{"formula": "hydrolysis of the Ga–P bond in the GaP cluster model Ga(OH)₂(H₂O)-PH₂ by H2O in aqueous solution", "case": "1 further explicit water, in pure water, hydrolysis", "xc": "ωB97M-V/SMD//B3LYP-D4", "remark": "this method missed its lab check; includes the metal's uptake of water; the metal may hold too few waters", "electronic energy change on forming the reactant complex from the isolated reactants [kJ/mol]": -45.7, "electronic energy of the first transition state relative to the separated reactants (3 H transfers) [kJ/mol]": 38.2, "electronic energy of the intermediate relative to the separated reactants (with the bond whole and no new group other than water on the metal) [kJ/mol]": -19.2, "electronic energy of the second transition state relative to the separated reactants (Ga-O forms and Ga-P breaks) [kJ/mol]": 14.0, "Eel(product complex) − Eel(separated reactants) [kJ/mol]": -30.7}
{"formula": "HF attack on the germanium model cluster GeH(GeH₃)F-GeH₃ with Ge–Ge bond rupture in aqueous solution", "case": "plus 3 explicit H2O, etchant conc. 1 M, proceeding associatively", "xc": "ωB97M-V/SMD//B3LYP-D4", "remark": "this method missed its lab check", "electronic energy change on forming the reactant complex from the isolated reactants [kJ/mol]": -28.2, "electronic energy of the first transition state (Ge–F bond formation with 2 hydrogen transfers) with respect to the isolated reactants [kJ/mol]": -10.7, "electronic energy of the first intermediate (adduct) relative to the separated reactants [kJ/mol]": -11.3, "ΔEel(TS2, Ge–Ge cleavage) vs. separated reactants [kJ/mol]": 92.8, "INT2 electronic energy relative to infinitely separated reactants (bond broken, new substituent on the central atom) [kJ/mol]": 94.8, "third transition-state electronic energy for 2 hydrogen transfers, referenced to infinitely separated reactants [kJ/mol]": 97.4}
{"formula": "aqueous cleavage of the B-O bond of [B(OH)3-OSiH3]⁻ (a cluster model of borosilicate glass) by F⁻", "case": "dissociative reaction path, 1 M etchant, 3 added explicit waters", "xc": "ωB97M-V/SMD//B3LYP-D4", "remark": "this method missed its lab check; continuum solvation is poor at so high a charge", "electronic energy change on forming the reactant complex from the isolated reactants [kJ/mol]": -43.4, "electronic energy of the first transition state relative to the separated reactants (B-O breaks) [kJ/mol]": -7.8, "electronic energy of the intermediate relative to the separated reactants (with the bond broken and nothing in its place) [kJ/mol]": -39.0, "electronic energy of TS2 (B–F bond formation) relative to separated reactants [kJ/mol]": -12.1, "Eel(product complex) − Eel(separated reactants) [kJ/mol]": -31.1}
{"formula": "the aqueous cleavage of the Si-N bond of Si(NHSiH3)2F-NHSiH3 (a cluster model of silicon nitride) by OH⁻", "case": "3 further explicit waters, etchant at 1 mol/L, associative path", "xc": "ωB97M-V/SMD//B3LYP-D4", "remark": "this method missed its lab check", "electronic energy change on forming the reactant complex from the isolated reactants [kJ/mol]": -30.9, "Eel(TS1) − Eel(separated reactants) for Si–O bond formation with H transfer [kJ/mol]": -20.8, "electronic energy of the first intermediate (adduct) relative to the separated reactants [kJ/mol]": -99.0, "ΔE(TS2, H transfer) relative to separated reactants [kJ/mol]": -56.6, "electronic energy of the second reaction intermediate (adduct) measured from the reactants at infinite separation [kJ/mol]": -60.4, "Eel(TS3, Si–N breaking and H transfer) − Eel(separated reactants) [kJ/mol]": -50.7}
{"formula": "the aqueous cleavage of the Si-N bond of Si(NH2)3-N(CH3)2 (a cluster model of SiCN) by water (helped by H3PO4)", "case": "3 further explicit waters, etchant at 1 mol/L, associative path", "xc": "ωB97M-V/SMD//B3LYP-D4", "remark": "this method missed its lab check", "electronic energy change on forming the reactant complex from the isolated reactants [kJ/mol]": -106.7, "Eel(TS1) − Eel(separated reactants) for Si–O bond formation with H transfer [kJ/mol]": -83.8, "electronic energy of the first intermediate (adduct) relative to the separated reactants [kJ/mol]": -183.4, "TS2 electronic energy (2 × H transfer, vs. free reactants) [kJ/mol]": -147.5, "electronic energy of the second reaction intermediate (adduct) measured from the reactants at infinite separation [kJ/mol]": -173.1, "electronic energy of the third transition state relative to the separated reactants (Si-O forms and H transfer) [kJ/mol]": -135.5}
{"formula": "Si–O bond cleavage in SiF₃-OSi(OH)₃ (a cluster model of SiO₂) by F⁻ in aqueous solution", "case": "plus 3 explicit H2O, etchant conc. 1 M, proceeding associatively", "xc": "ωB97M-V/SMD//B3LYP-D4", "remark": "this method missed its lab check", "electronic energy change on forming the reactant complex from the isolated reactants [kJ/mol]": -65.9, "electronic energy of the first intermediate (adduct) relative to the separated reactants [kJ/mol]": -126.9, "electronic energy of TS2 (Si–O bond formation) relative to separated reactants [kJ/mol]": -101.8, "electronic energy of the second reaction intermediate (adduct) measured from the reactants at infinite separation [kJ/mol]": -125.8, "third transition-state electronic energy for 3 hydrogen transfers, referenced to infinitely separated reactants [kJ/mol]": -83.3, "electronic energy of INT3 (adduct) relative to the separated reactants [kJ/mol]": -100.2}
{"formula": "aqueous-phase Si–O bond cleavage by H2O, aided by H₃PO₄, in the SiO_xN_y model cluster Si(NHSiH₃)(OSiH₃)(OH)-OSiH₃", "case": "plus 3 explicit H2O, etchant conc. 1 M, proceeding associatively", "xc": "ωB97M-V/SMD//B3LYP-D4", "remark": "this method missed its lab check", "electronic energy change on forming the reactant complex from the isolated reactants [kJ/mol]": -34.6, "electronic energy of transition state 1 (silicon–oxygen bond formation) referenced to the infinitely separated reactants [kJ/mol]": -15.5, "electronic energy of the first intermediate (adduct) relative to the separated reactants [kJ/mol]": -29.0, "TS2 electronic energy (2 × H transfer, vs. free reactants) [kJ/mol]": -19.4, "electronic energy of the second reaction intermediate (adduct) measured from the reactants at infinite separation [kJ/mol]": -44.1, "third transition-state electronic energy for 2 hydrogen transfers, referenced to infinitely separated reactants [kJ/mol]": 3.3}
{"formula": "aqueous cleavage of the Hf-O bond of Hf(OH)3-OAl(OH)2(H2O) (a cluster model of doped or mixed HfO2) by HF with H3O⁺", "case": "route starting with metal binding of the new group, in 1 M pre-associated etchant with 3 extra explicit solvent waters", "xc": "ωB97M-V/SMD//B3LYP-D4", "remark": "this method missed its lab check; includes the metal's uptake of water; the metal may hold too few waters; forms with a further bridge, which can be much lower, were left out", "electronic energy change on forming the reactant complex from the isolated reactants [kJ/mol]": -189.5, "electronic energy of transition state 1 (hafnium–fluorine bond formation) referenced to the infinitely separated reactants [kJ/mol]": -162.3, "ΔE_elec (separated reactants → INT, bond intact, new metal-bound group other than H2O) [kJ/mol]": -235.6, "Eel(TS2, Hf–O cleavage) − Eel(separated reactants) [kJ/mol]": -204.3, "Eel(product complex) − Eel(separated reactants) [kJ/mol]": -223.0}
{"formula": "the aqueous cleavage of the Si-N bond of Si(OH)3-N(SiH3)2 (a cluster model of silicon nitride) by water (helped by H2PO4⁻)", "case": "3 further explicit waters, etchant at 1 mol/L, associative path", "xc": "ωB97M-V/SMD//B3LYP-D4", "remark": "this method missed its lab check", "electronic energy change on forming the reactant complex from the isolated reactants [kJ/mol]": -63.1, "electronic energy of transition state 1 (silicon–oxygen bond formation) referenced to the infinitely separated reactants [kJ/mol]": 16.2, "Eel(adduct intermediate) − Eel(separated reactants) [kJ/mol]": -7.1, "electronic energy of TS2 (Si-N bond cleavage and H transfer) relative to the separated reactants [kJ/mol]": -1.4, "Eel(product complex) − Eel(separated reactants) [kJ/mol]": -81.0}
{"formula": "breaking of the In-P bond in a cluster model of InP, In(OH)₂(H₂O)-PH₂, on reaction with OH⁻ in the aqueous phase", "case": "hydrolysis reaction, 3 additional explicit waters, etchant concentration 1 mol/L", "xc": "ωB97M-V/SMD//B3LYP-D4", "remark": "this method missed its lab check; includes the metal's uptake of water; the metal may hold too few waters", "electronic energy change on forming the reactant complex from the isolated reactants [kJ/mol]": -119.1, "electronic energy of the first transition state relative to the separated reactants (In-O forms and In-P breaks) [kJ/mol]": 5.6, "electronic energy of the intermediate relative to the separated reactants (with the bond broken and no new group other than water on the metal) [kJ/mol]": -4.9, "ΔE(TS2, H transfer) relative to separated reactants [kJ/mol]": 3.9, "Eel(product complex) − Eel(separated reactants) [kJ/mol]": -69.6}
{"formula": "acidic hydrolysis of the Si-Si bond of SiH₂(SiH₃)-SiH₃ (Si cluster model) by H₃O⁺(aq)", "case": "1 M etchant, +3 explicit H2O, direct reaction, no adduct formed", "xc": "ωB97M-V/SMD//B3LYP-D4", "remark": "this method missed its lab check; probably too high, as the hydronium must stay beside the bond", "electronic energy change on forming the reactant complex from the isolated reactants [kJ/mol]": -19.3, "electronic energy of the transition state relative to the separated reactants (Si-O forms, Si-Si breaks and 2 H transfers) [kJ/mol]": 124.2, "Eel(product complex) − Eel(separated reactants) [kJ/mol]": -70.4}
{"formula": "aqueous oxidation of the Si-Si bond of Si(SiH3)2(OH)-SiH3 (a cluster model of silicon) by H2O2 with H3O⁺", "case": "3 more explicit waters, c(etchant) = 1 mol/L, etchant preassembled, oxidation in one step", "xc": "ωB97M-V/SMD//B3LYP-D4", "remark": "this method missed its lab check", "electronic energy change on forming the reactant complex from the isolated reactants [kJ/mol]": -40.1, "electronic energy of the transition state relative to the separated reactants (2 Si-O bonds form, Si-Si breaks, O-O breaks and 3 H transfers) [kJ/mol]": 69.2, "Eel(product complex) − Eel(separated reactants) [kJ/mol]": -569.6}
{"formula": "the aqueous cleavage of the Si-O bond of Si-OH at a corner of the cube Si8O12, whose other corners bear H (a cluster model of SiO2) by HF", "case": "3 further explicit waters, etchant at 1 mol/L, associative path", "xc": "ωB97M-V/SMD//B3LYP-D4", "remark": "this method missed its lab check", "electronic energy change on forming the reactant complex from the isolated reactants [kJ/mol]": -34.7, "Eel(TS1) − Eel(separated reactants) for Si–F bond formation with H transfer [kJ/mol]": -36.4, "Eel(adduct intermediate) − Eel(separated reactants) [kJ/mol]": -57.8, "Eel(TS2, Si–O cleavage) − Eel(separated reactants) [kJ/mol]": -18.4, "Eel(product complex) − Eel(separated reactants) [kJ/mol]": -37.8}
{"formula": "breaking of the silicon-silicon bond in SiH(OH)₂-SiH₃ (a molecular model of silicon) by HF under aqueous conditions", "case": "plus 3 explicit H2O, etchant conc. 1 M, proceeding associatively", "xc": "ωB97M-V/SMD//B3LYP-D4", "remark": "this method missed its lab check", "electronic energy change on forming the reactant complex from the isolated reactants [kJ/mol]": -33.5, "Eel(TS1) − Eel(separated reactants) for Si–F bond formation with H transfer [kJ/mol]": -6.0, "Eel(adduct intermediate) − Eel(separated reactants) [kJ/mol]": -18.5, "electronic energy of the second transition state relative to the separated reactants (Si-Si breaks and 3 H transfers) [kJ/mol]": 20.7, "Eel(product complex) − Eel(separated reactants) [kJ/mol]": -169.3}
{"formula": "the aqueous cleavage of the Si-N bond of Si(NH2)3-NH2 (a cluster model of silicon nitride) by two HF", "case": "3 further explicit waters, etchant at 1 mol/L, its parts already together, associative path", "xc": "ωB97M-V/SMD//B3LYP-D4", "remark": "this method missed its lab check", "electronic energy change on forming the reactant complex from the isolated reactants [kJ/mol]": -81.4, "electronic energy of transition state 1 (silicon–fluorine bond formation) referenced to the infinitely separated reactants [kJ/mol]": -68.3, "electronic energy of the first intermediate (adduct) relative to the separated reactants [kJ/mol]": -123.3, "TS2 electronic energy (2 × H transfer, vs. free reactants) [kJ/mol]": -114.6, "electronic energy of the second reaction intermediate (adduct) measured from the reactants at infinite separation [kJ/mol]": -167.2, "ΔE(TS3, Si–N cleavage) relative to isolated reactants [kJ/mol]": -109.4}
{"formula": "boron–fluorine bond rupture by water in [B(OH)₂F–F]⁻(aq)", "case": "3 further explicit waters, in pure water, dissociative path", "xc": "ωB97M-V/SMD//B3LYP-D4", "remark": "this method missed its lab check", "electronic energy change on forming the reactant complex from the isolated reactants [kJ/mol]": -39.1, "electronic energy of the first transition state relative to the separated reactants (B-F breaks) [kJ/mol]": 13.2, "electronic energy of the intermediate relative to the separated reactants (with the bond broken and nothing in its place) [kJ/mol]": -9.4, "electronic energy of TS2 (B–O bond formation) relative to separated reactants [kJ/mol]": 6.8, "Eel(product complex) − Eel(separated reactants) [kJ/mol]": -5.0}
{"formula": "the aqueous cleavage of the Si-O bond of Si(C2H5)(OH)2-OSiH3 (a cluster model of a low-k film or a silane's monolayer) by HF", "case": "3 further explicit waters, etchant at 1 mol/L, associative path", "xc": "ωB97M-V/SMD//B3LYP-D4", "remark": "this method missed its lab check", "electronic energy change on forming the reactant complex from the isolated reactants [kJ/mol]": -36.3, "Eel(TS1) − Eel(separated reactants) for Si–F bond formation with H transfer [kJ/mol]": 1.9, "electronic energy of the first intermediate (adduct) relative to the separated reactants [kJ/mol]": -6.5, "ΔE(TS2, H transfer) relative to separated reactants [kJ/mol]": -8.5, "electronic energy of the second reaction intermediate (adduct) measured from the reactants at infinite separation [kJ/mol]": -19.3, "ΔE(TS3, Si–O cleavage) relative to isolated reactants [kJ/mol]": -16.4}
{"formula": "the aqueous cleavage of the Si-O bond of Si(OSi(OH)3)(OH)2-OSi(OH)3 (a cluster model of SiO2) by H3PO4", "case": "3 further explicit waters, etchant at 1 mol/L, associative path", "xc": "ωB97M-V/SMD//B3LYP-D4", "remark": "this method missed its lab check", "electronic energy change on forming the reactant complex from the isolated reactants [kJ/mol]": -68.5, "electronic energy of transition state 1 (silicon–oxygen bond formation) referenced to the infinitely separated reactants [kJ/mol]": -20.0, "Eel(adduct intermediate) − Eel(separated reactants) [kJ/mol]": -24.1, "electronic energy of TS2 (Si-O bond cleavage and H transfer) relative to the separated reactants [kJ/mol]": -11.1, "Eel(product complex) − Eel(separated reactants) [kJ/mol]": -61.6}
{"formula": "aqueous cleavage of the Si-O bond of Si(OH)3-OAs(OH)2 (a cluster model of arsenic-doped oxide) by HF with H3O⁺", "case": "microsolvated by 3 additional H2O, c(preassociated etchant) = 1 mol/L, associative path", "xc": "ωB97M-V/SMD//B3LYP-D4", "remark": "this method missed its lab check", "electronic energy change on forming the reactant complex from the isolated reactants [kJ/mol]": -56.3, "Eel(TS1) − Eel(separated reactants) for Si–F bond formation with H transfer [kJ/mol]": -11.6, "electronic energy of the first intermediate (adduct) relative to the separated reactants [kJ/mol]": -68.0, "TS2 electronic energy (2 × H transfer, vs. free reactants) [kJ/mol]": -34.9, "electronic energy of the second reaction intermediate (adduct) measured from the reactants at infinite separation [kJ/mol]": -47.7, "electronic energy change from the separated reactants to transition state 3 (hydrogen transfer) [kJ/mol]": -44.7}
{"formula": "hydrolytic Si–F bond cleavage by aqueous acid (H₃O⁺) in the SiH₂(SiH₃)–F cluster model of halogen-etched Si", "case": "plus 3 explicit H2O, etchant conc. 1 M, proceeding associatively", "xc": "ωB97M-V/SMD//B3LYP-D4", "remark": "this method missed its lab check; probably too high, as the hydronium must stay beside the bond", "electronic energy change on forming the reactant complex from the isolated reactants [kJ/mol]": -22.0, "Eel(adduct intermediate) − Eel(separated reactants) [kJ/mol]": -17.1, "electronic energy of TS2 (Si-F bond cleavage and H transfer) relative to the separated reactants [kJ/mol]": 24.8, "Eel(product complex) − Eel(separated reactants) [kJ/mol]": 12.1}
{"formula": "the aqueous cleavage of the Si-Cl bond of SiH3-Cl by HF2⁻", "case": "3 further explicit waters, etchant at 1 mol/L, associative path", "xc": "ωB97M-V/SMD//B3LYP-D4", "remark": "this method missed its lab check", "electronic energy change on forming the reactant complex from the isolated reactants [kJ/mol]": -21.1, "Eel(adduct intermediate) − Eel(separated reactants) [kJ/mol]": -74.0, "Eel(product complex) − Eel(separated reactants) [kJ/mol]": -82.4}
{"formula": "the aqueous cleavage of the In-O bond of In(OH)2(H2O)-OZn(OH)(H2O)2 (a cluster model of an oxide of In, Ga, Zn or Sn, such as IGZO or ITO) by HF", "case": "3 further explicit waters, etchant at 1 mol/L, a path on which the metal first binds the new group", "xc": "ωB97M-V/SMD//B3LYP-D4", "remark": "this method missed its lab check; includes the metal's uptake of water; the metal may hold too few waters; forms with a further bridge, which can be much lower, were left out", "electronic energy change on forming the reactant complex from the isolated reactants [kJ/mol]": -112.4, "electronic energy of transition state 1 (indium–fluorine bond formation) referenced to the infinitely separated reactants [kJ/mol]": -70.6, "ΔE_elec of Int1 (incoming non-aqua ligand coordinated to the metal, bond not yet cleaved) relative to infinitely separated reactants [kJ/mol]": -114.0, "TS2 electronic energy (2 × H transfer, vs. free reactants) [kJ/mol]": -64.7, "electronic energy of the second reaction intermediate referenced to the free reactants (before bond cleavage, metal bearing a new non-water ligand) [kJ/mol]": -83.1, "ΔE(TS3, In–O cleavage) relative to isolated reactants [kJ/mol]": -70.8}
{"formula": "HF-assisted oxidation by H₂O₂ in water of the Ge-Si bond in a Ge(SiH₃)(OH)₂-SiH₃ cluster representing SiGe", "case": "nonconcerted oxidation, 3 additional explicit H₂O, 1 M preformed etchant complex", "xc": "ωB97M-V/SMD//B3LYP-D4", "remark": "this method missed its lab check", "electronic energy change on forming the reactant complex from the isolated reactants [kJ/mol]": -43.2, "electronic energy of the first transition state (Ge–F bond formation with 2 hydrogen transfers) with respect to the isolated reactants [kJ/mol]": -15.9, "electronic energy of the first intermediate (adduct) relative to the separated reactants [kJ/mol]": -30.1, "electronic energy of the second transition state relative to the separated reactants (Si-F forms and Ge-F breaks) [kJ/mol]": -8.2, "electronic energy of the second intermediate relative to the separated reactants (with the bond whole) [kJ/mol]": -20.5, "Eel(TS3, Ge–Si breaking and H transfer) − Eel(separated reactants) [kJ/mol]": 2.5}
{"formula": "breaking of the silicon-silicon bond in SiH(SiH₃)(OH)-SiH₃ (a molecular model of silicon) by HF under aqueous conditions", "case": "plus 3 explicit H2O, etchant conc. 1 M, proceeding associatively", "xc": "ωB97M-V/SMD//B3LYP-D4", "remark": "this method missed its lab check", "electronic energy change on forming the reactant complex from the isolated reactants [kJ/mol]": -31.6, "electronic energy of the first transition state (Si–F bond formation with 2 hydrogen transfers) with respect to the isolated reactants [kJ/mol]": 1.9, "Eel(adduct intermediate) − Eel(separated reactants) [kJ/mol]": -1.6, "electronic energy of the second transition state relative to the separated reactants (Si-Si breaks and 2 H transfers) [kJ/mol]": 33.7, "Eel(product complex) − Eel(separated reactants) [kJ/mol]": -140.5}